DFT results

Formula, Case, Method, Remark, ¹⁴N Fermi contact hyperfine constant [MHz], ¹⁴N anisotropic hyperfine constant b (A∥ = a + 2b) [MHz], C_Q(¹⁴N) [MHz], Asymmetry parameter η, net unpaired spin inside the atomic Voronoi polyhedron [electrons], l = 0 projected spin population in the atom's PAW sphere [electrons]
AlN (aluminum nitride), "oxygen substituting for nitrogen adjacent to silicon substituting for aluminum (O_N–Si_Al), charge +1, spin 1/2, about Cs symmetry, nucleus: N with 1 Si at 1.78 Å and 3 Al at 1.91 to 1.95 Å, 1.78 Å from the atom with the most spin", HSE06 hybrid DFT, this charge is never the stable one, 28.9, 3.68, 0.95, 0.19, 0.079, 0.010